WC predicts that a neutral C interstitial in SiC (Imm2) (under -3% of biaxial strain in the (110) plane, 32-atom cell, C-rich) (remark: doubtful: it includes the strain energy of another functional's geometry) has a defect formation energy of 7.62 eV. WC predicts that monoclinic LiCuO2 (100) (C2/m) (5.0 Å thick film) has an electron affinity of 5.84 eV. r²SCAN predicts that monoclinic Zr5CN4 (100) (C2/m) (14.0 Å thick film) has a work function of 3.72 eV. GGA-PBE predicts that rhombohedral Fe4CoNi2 (R-3m) has a density of states within about 0.2 eV of the Fermi level of 1.136 states/eV per atom, a spin polarisation near the Fermi level of -72.72 % and a largest spin moment on one atom of 2.755 μB. r²SCAN gives In6Ga4Al2As9N3 (P3m1) (remark: doubtful: it includes the strain energy of another functional's geometry) an energy of formation of -0.20 eV per atom. rSCAN gives a neutral missing As atom (next to 1 Al and 3 Ga) in trigonal InGaAlAs3 (P3m1) (24-atom cell, μ_i = μ_i(pure element)) (remark: doubtful: it includes the strain energy of another functional's geometry) a defect formation energy of 3.52 eV. PBE+D3 predicts that a neutral missing Cs atom (site 1 of 3) in trigonal Cs5RbCl6 (P-3m1) (36-site supercell) has a net spin moment of the cell of 0.980 μB and a largest spin moment on one atom of 0.127 μB. MS2 gives substitutional P on the C site (site 3 of 6) in trigonal HfSiC2 (P3m1) (16.7% P substitution) (remark: doubtful) a theoretical widest gap near the Fermi level of 0.491 eV. PET-OMAD-S (machine-learned potential) predicts that orthorhombic VWN2 (Imm2) has a shear modulus (Hill average) of 196.6 GPa, a Young's modulus (Hill average) of 495.9 GPa, a Poisson's ratio (Hill average) of 0.261, a longitudinal speed of sound in a polycrystal of 7.187 km/s, a transverse speed of sound in a polycrystal of 4.086 km/s and an elastic Debye temperature of 643.8 K. r²SCAN predicts that CdZn5O6 (P3m1) has a volume of 12.5 Å³ per atom. GGA-PBE gives CuGaAsBr (R3m) a theoretical smallest direct gap of 0.364 eV. HSE06@PBE predicts that monoclinic Y2GaAlN4 (010) (Cm) (3.5 Å thick film) has a theoretical band gap of 2.69 eV.